According to HSE06 on r²SCAN geometries, an O atom (bonded to 1 In, 1 Ga and 1 Zn; 2.90 Å from the defect) at an O vacancy (charge 0; the missing O was bonded to 1 In and 2 Ga; nearest metals Ga at 1.5 Å, In at 1.9 Å, Ga at 2.7 Å, Zn at 3.2 Å and Zn at 3.3 Å) in a-InGaZnO4 (low density, 4.75 g/cc) (remark: such values missed their lab check; a learned potential made the glass) has a NQCC C_Q for ¹⁷O of 5.56 MHz.